First-principles data

Within HSE, RbW2O6 (Cmmm) is found to have a density of 6.87 g/cm³ and an energy above competing phases of 50 meV/atom.

Within r²SCAN, Ni7PtSi8 (No. 2) is found to have a density of 6.99 g/cm³, an energy above competing phases of 6 meV/atom, a cohesive energy of 5.22 eV/atom and a states at Fermi level of 0.27 per eV per atom.

Ni2Co2Se5 (P63/mmc) was studied in r2SCAN+rVV10, where its density equals 7.18 g/cm³, its energy above competing phases equals 83 meV/atom, its cohesive energy equals 3.99 eV/atom and its states at Fermi level equals 0.26 per eV per atom.

Within r²SCAN, Zr6Nb2O17 (C2) is found to have a density of 6.18 g/cm³, an energy above competing phases of 20 meV/atom and a cohesive energy of 7.30 eV/atom.

Cu2Se (No. 15) was studied in r²SCAN, where its density equals 6.26 g/cm³, its energy above competing phases equals 140 meV/atom, its cohesive energy equals 3.46 eV/atom and its states at Fermi level equals 0.02 per eV per atom. Measurements on Cu2Se (monoclinic) find a density of 6.84 g/cm³. Measurements on Cu2Se (phase not stated) find a cohesive energy of 3.34 eV per atom (heats of formation).

Within r²SCAN, Sr2La3Ge3 (No. 193) is found to have a density of 5.33 g/cm³, an energy above competing phases of 50 meV/atom and a states at Fermi level of 0.04 per eV per atom.

Ga24NbB7N32 (No. 1) was studied in r²SCAN, where its density equals 5.64 g/cm³, its energy above competing phases equals 233 meV/atom and its cohesive energy equals 4.84 eV/atom.

Ni4Sn3 (No. 6) was studied in r²SCAN, where its density equals 9.02 g/cm³, its energy above competing phases equals 7 meV/atom, its cohesive energy equals 4.27 eV/atom and its states at Fermi level equals 0.55 per eV per atom.